DFT results

When orthorhombic Pb8Sn2Se3S3Te4 [No. 38] is calculated with DFT-PBEsol, the E_f is -0.41 eV atom⁻¹. When the (100) facet of orthorhombic ordered Mg0.5Hg0.5Se [No. 33] (11.1-Å-thick slab) is calculated with DFT-PBEsol, the surface energy σ is 0.29 J/m2. When a sheet of NaTaBr6 [C2/m] (1 layer) is calculated with r2SCAN+D3(BJ) (remark: doubtful), the effective mass of electrons is 1.80 m_0. We ran PET-OMat-S (machine-learned potential) on trigonal NbWSi2C4 [No. 156] and found that its elastic modulus C44 is 55.46 GPa and its polycrystalline Poisson's ratio ν (Hill average) is 0.319. We ran DFT-HSE06 on the (001) facet of orthorhombic BaMgS2 [No. 62] (13.8-Å-thick slab) and found that its mean nearest-neighbour (NN) spacing is 2.599 angstrom, its film thickness measured between the outermost atomic centers is 12.26 angstrom and its shortest nearest-neighbor distance is 2.366 angstrom. When B at the C position (site 1 of 3) in rhombohedral Nb2V2C3 [No. 160] (1 in every 12 substituted) is calculated with DFT-HSE06, the substitution energy is 0.38 eV. When Pd at the Cu position (site 2 of 2) in tetragonal PtCu3 [No. 139] (1 in every 24 substituted) is calculated with DFT-r2SCAN, the lattice parameter a is 3.720 angstrom, the c-axis lattice parameter is 7.315 angstrom, the average bond length at the dopant site (12 nearest neighbors) is 2.649 angstrom and the change in average atomic volume is 0.966 %. We ran DFT-PBEsol on a neutral Pt-on-Nb antisite (site 2 of 5) in Nb14VPt [P4/mmm] (32-atom cell) and found that its N(E) within ~0.4 eV of E_F is 0.933 states/eV per atom. When a neutral vacancy on the Ge sublattice (site 3 of 10) in rhombohedral Ge5Si2 [No. 160] (simulation box of 42 atoms) is calculated with DFT-PBEsol, the calculated E_gap (HOMO-LUMO) is 0.000 eV. When the (110) facet of orthorhombic Cd2ZnSSe2 [No. 36] (6.2-Å-thick slab) is calculated with DFT-r2SCAN, the ionisation energy is 5.80 eV. When the (311) facet of γ′-Pt3Al (4.7-Å-thick slab) is calculated with r2SCAN+rVV10, the work function φ is 5.26 eV. We ran DFT-HSE06 on monoclinic In3GaAl2P6 [No. 8] and found that its mean P–neighbor distance (4 nearest neighbors) is 2.461 angstrom. When the (010) facet of orthorhombic SrZn2Al5 [No. 71] (18.3-Å-thick slab) is calculated with MS-B86bl, the calculated energy band gap is 0.00 eV. We ran DFT-r2SCAN on the (010) facet of monoclinic Y2PtGa2 [No. 12] (6.4-Å-thick slab) and found that its surface energy σ is 1.56 J/m2. We ran MACE-MPA-0 (machine-learned potential) on the (100) surface of Ni2CuAl [I4/mmm] (3.7 Å film) and found that its surface energy σ is 1.89 J/m2. When a (10-10) thin film of LaPtPdIn (thickness ≈ 8 Å) is calculated with DFT-HSE06, the N(E) within ~0.2 eV of E_F is 0.499 states/eV per atom.